1. monoclinic zirconium dioxide [P2_1/c], point defect Mo_Zr, charge +1, spin 1/2, about C1 symmetry, nucleus: Zr with 7 O at 2.05 to 2.27 Å, 3.43 Å from the atom with the most spin: PBEsol on HSE06 geometries (remark: hardly checked against measurements for such a metal; the isotropic part is numerically unsure by about 3 MHz; the isotropic part lacks core polarization) isotropic ⁹¹Zr hyperfine coupling a -18.0 MHz